Calculated properties

formula; space group; case; theory; remark; result
CdZn3O4; Pm; Cu_{Cd} center, 1 out of 4; PBEsol; -; computed gap between the highest occupied and lowest unoccupied levels 0.000 eV
Bi2TeI; R-3m; Cl_{Te} center, 12.5% Cl substitution; r2SCAN+D3(BJ); doubtful: the moment doesn't fit the electron count, so bands are partly filled on this k-mesh; computed gap between the highest occupied and lowest unoccupied levels 0.000 eV
Cs4LiFeBr8; P4/mmm; -; PBE0; -; "computed gap between the highest occupied and lowest unoccupied levels 0.688 eV; highest spin moment of any atom 3.075 μ_B"
In2GaSb3; Pm; -; PBE; -; computed gap between the highest occupied and lowest unoccupied levels 0.000 eV
2H-molybdenum disulfide; P63/mmc; v_{Mo}⁰ center, supercell of 24 atoms; LDA; doubtful: the moment doesn't fit the electron count, so bands are partly filled on this k-mesh; computed gap between the highest occupied and lowest unoccupied levels 0.000 eV
CdZnO2; P3m1; N_{O} center (next to 1 Cd and 3 Zn), 25% N substitution; rSCAN; -; computed gap between the highest occupied and lowest unoccupied levels 0.000 eV
orthorhombic lanthanum dititanate; Cmc21; vanadium-for-titanium substitution (site 2 of 2), 1 out of 8; HSE06; -; "computed gap between the highest occupied and lowest unoccupied levels 3.163 eV; net spin magnetisation per cell 1 μ_B; highest spin moment of any atom 0.711 μ_B"
InAl2Sb3; I-4m2; Sb_{Al}⁰ center, supercell of 30 atoms; HSE06; -; computed gap between the highest occupied and lowest unoccupied levels 0.839 eV
Ba2LaSbO6; R-3; N_{O} center, 1 out of 24; B3LYP; -; "computed gap between the highest occupied and lowest unoccupied levels 2.687 eV; net spin magnetisation per cell 1 μ_B; highest spin moment of any atom 0.568 μ_B"
Ga2SeS; P-6m2; S_{Ga}⁰ center (next to 1 Ga and 3 Se), supercell of 32 atoms; LDA; -; computed gap between the highest occupied and lowest unoccupied levels 0.156 eV
AgO4I; I-42m; Te_{I} center, with 25% tellurium and -1% equibiaxial strain parallel to (001) in the ordered crystal's frame; HSE06; -; computed gap between the highest occupied and lowest unoccupied levels 0.000 eV
aluminum arsenide; Pa-3; As_{Al}⁰ center, supercell of 32 atoms; PBE; -; computed gap between the highest occupied and lowest unoccupied levels 0.533 eV
HfSn2GeO8; Pm; v_{Sn}⁰ center (site 1 of 2), supercell of 24 atoms; PBE; -; computed gap between the highest occupied and lowest unoccupied levels 0.000 eV
LiCoMnO4; Imma; Fe_{Mn} center, 1 out of 4; PBE; -; "computed gap between the highest occupied and lowest unoccupied levels 0.000 eV; computed widest gap in the density of states around E_F 0.209 eV"
RuNiSi2; P21; -; r2SCAN+rVV10; -; computed gap between the highest occupied and lowest unoccupied levels 0.000 eV
Zn6S4SeTe; P3m1; -; HSE06@PBE; -; computed gap between the highest occupied and lowest unoccupied levels 1.071 eV
MoSTe; P63mc; N_{S} center, 12.5% N substitution; SCAN; -; computed gap between the highest occupied and lowest unoccupied levels 0.000 eV
WMoO6; P4mm; -; PBEsol; -; computed gap between the highest occupied and lowest unoccupied levels 0.148 eV
Sn3Si4Ge7; R3m; -; HSE06; -; computed gap between the highest occupied and lowest unoccupied levels 0.092 eV
K2SnGeSb2; P3m1; In substituting for Sn (site 1 of 2), 1 in 8; PBE0; doubtful; "computed gap between the highest occupied and lowest unoccupied levels 0.000 eV; net spin magnetisation per cell 0.500 μ_B; highest spin moment of any atom 0.075 μ_B"
Cd3ZnSe2Te2; P3m1; -; revPBE; -; computed gap between the highest occupied and lowest unoccupied levels 0.194 eV
zinc germanium nitride; R3m; S_{N} center (next to 3 Ge and 1 Zn), 1 out of 14; PBE+D3; -; computed gap between the highest occupied and lowest unoccupied levels 0.000 eV
SnGeO4; Cmmm; Cr substituting for Ge, 1 in 4; HSEsol; -; "computed gap between the highest occupied and lowest unoccupied levels 1.875 eV; net spin magnetisation per cell 2 μ_B; highest spin moment of any atom 2.089 μ_B"
Pb3ZrTi2O9; Pm; neutral Pb vacancy (6-fold site), 30-atom cell; PBE0; -; computed gap between the highest occupied and lowest unoccupied levels 2.541 eV
In5AsSb4; I-4m2; -; HSE06; -; computed gap between the highest occupied and lowest unoccupied levels 0.094 eV
InSbTe3; -; v_{Sb}⁰ center in a sheet, supercell of 20 atoms; r2SCAN; -; computed gap between the highest occupied and lowest unoccupied levels 0.000 eV
LiCa3MgB3N6; R-3m; O_{N} center, 1 out of 12; PBE0; -; "computed gap between the highest occupied and lowest unoccupied levels 1.708 eV; net spin magnetisation per cell 1 μ_B; highest spin moment of any atom 0.070 μ_B"
GeSiO4; C2221; P_{O} center (site 1 of 2), 1 out of 16; HSE06@PBE; -; "computed gap between the highest occupied and lowest unoccupied levels 2.680 eV; net spin magnetisation per cell 1 μ_B; highest spin moment of any atom 0.322 μ_B"
Ge3C; Cm; Al substituting for Ge (site 7 of 9), 11.1% Al; RPBE; -; computed gap between the highest occupied and lowest unoccupied levels 0.000 eV
In2GaAl2Sb5; Cm; In_{Sb}⁰ center (next to 3 Al and 1 In), supercell of 30 atoms; LDA; -; computed gap between the highest occupied and lowest unoccupied levels 0.000 eV
Sc5AlN6; P2/m; Zr_{Sc} center (site 2 of 3), 1 out of 10; PBEsol; -; computed gap between the highest occupied and lowest unoccupied levels 0.000 eV
BiSb3SeTe5; Cm; -; PBE+D3(BJ); -; computed gap between the highest occupied and lowest unoccupied levels 0.133 eV